Ti₅NbIr₆ (space group Immm)
functional: r2SCAN
titanium 3d occupation number per atom: 2.8
centre of gravity of the occupied Ti 3d states with respect to the Fermi energy: -2.65 eV
niobium 4d occupation number per atom: 4.3
centre of gravity of the occupied Nb 4d states with respect to the Fermi energy: -2.41 eV
iridium 5d occupation number per atom: 7.9
centre of gravity of the occupied Ir 5d states with respect to the Fermi energy: -3.42 eV

Zr₂Cu₂GeSiAs₂ (space group P4̄m2)
functional: r2SCAN
arsenic 4p occupation number per atom: 3.9
centre of gravity of the occupied As 4p states with respect to the Fermi energy: -4.29 eV

MnInF₅ (space group C2/c)
functional: r²SCAN+U
fluorine 2p occupation number per atom: 5.6
occupied F 2p band center relative to the valence band maximum: -4.11 eV

CsGd(CO3)2 (space group P-1)
functional: r2SCAN
carbon 2p occupation number per atom: 1.4
occupied C 2p band center relative to the valence band maximum: -5.70 eV
oxygen 2p occupation number per atom: 4.7
occupied O 2p band center relative to the valence band maximum: -2.83 eV

Rh₂AgSn (space group Fm3̄m)
functional: r2SCAN
rhodium 4d occupation number per atom: 8.6
centre of gravity of the occupied Rh 4d states with respect to the Fermi energy: -2.04 eV
silver 4d occupation number per atom: 9.8
centre of gravity of the occupied Ag 4d states with respect to the Fermi energy: -4.63 eV
tin 5s occupation number per atom: 1.3
centre of gravity of the occupied Sn 5s states with respect to the Fermi energy: -8.21 eV

BaFeCoAs2 (space group I-4m2)
functional: r2SCAN
barium 5p occupation number per atom: 6.0
centre of gravity of the occupied Ba 5p states with respect to the Fermi energy: -14.18 eV
iron 3d occupation number per atom: 6.7
centre of gravity of the occupied Fe 3d states with respect to the Fermi energy: -3.21 eV
cobalt 3d occupation number per atom: 7.8
centre of gravity of the occupied Co 3d states with respect to the Fermi energy: -2.41 eV

Fr₃BeCl₅ (space group I4/mcm)
functional: r²SCAN+rVV10
chlorine 3p occupation number per atom: 5.6
occupied Cl 3p band center relative to the valence band maximum: -1.18 eV

AcAgOS (space group P4/nmm)
functional: r2SCAN
silver 4d occupation number per atom: 9.8
occupied Ag 4d band center relative to the valence band maximum: -3.52 eV
actinium 6d occupation number per atom: 1.2
occupied Ac 6d band center relative to the valence band maximum: -2.83 eV
actinium 5f occupation number per atom: 0.4
occupied Ac 5f band center relative to the valence band maximum: -2.24 eV